- 4H-carborundum, Ca-on-Si substitution (Ca_Si), 1×10²⁰ cm⁻³ defects of charge -2 on quasi-cubic Si sites of the 4H lattice, mean over crystal directions, ignoring scattering by free carriers: HSE06 (partly with r²SCAN force constants) + T-matrix and Boltzmann transport (remark: the same calculation in r2SCAN missed its lab check on dopants that give free carriers; the defect's scattering is probably a little low; from a small supercell, whose images affect the defect strongly) phonon thermal conductivity at room temperature with defect-induced force-constant changes but no mass difference 204 W m⁻¹ K⁻¹